Simulation summary

## Al₇N₅P₂ (I-4m2)
PET-MAD-S 1.6 (machine-learned potential) results
heat of formation: -1.2 eV/atom

## IrPb₂ (C2/m)
WC results
DOS within ~0.2 eV of EF: 0.539 states/eV per atom

## BaAg2As2 (I4/mmm)
optB88-vdW results
DOS within ~0.2 eV of EF: 0.398 states/eV per atom

## ordered Mg₀.₅Zn₀.₅Se (P3m1)
PBE0@PBE results
calculated minimum vertical band gap: 3.361 eV

## Sc₅Au₃ (P4/mmm)
MACE-MPA-0 (machine-learned potential) results
lowest zone-center optical phonon frequency (negative if imaginary): 35.45 cm-1

## ordered Hg₀.₃₇₅Mg₀.₆₂₅S₀.₈₇₅Se₀.₁₂₅ (P3m1)
DFT-LDA results
harmonic average of the effective mass of holes over crystal directions: 0.401 m_e

## ordered GaTe₀.₅S₀.₅ (R3m), -3% uniaxial strain along [1-100], other dimensions held
PBEsol+D3 results
energy difference ΔE with respect to the unstrained lattice: 6.041 meV per atom
uniaxial tensile stress (negative in compression): -2.656 GPa

## MgLi2PbS4 (I-42m)
r²SCAN-L results
heat of formation: -1.1 eV/atom

## MnZn₃Te₄ (R3m), spins up-up-down
r²SCAN results
magnetic moment per atom: 0.2 μB/atom

## Ru₂CoNi₂Al₃ (R3m)
PET-OMat-S (machine-learned potential) results
mean atomic volume: 13 Å³ per atom

## W2CoPt (Pmmm)
GGA-PBEsol results
B0: 313 GPa

## Li₂ZrBr₆ (P-31m)
HSE06+D3(BJ) results
calculated minimum vertical band gap: 3.870 eV
harmonic average of the effective mass of holes over crystal directions: 0.921 m_e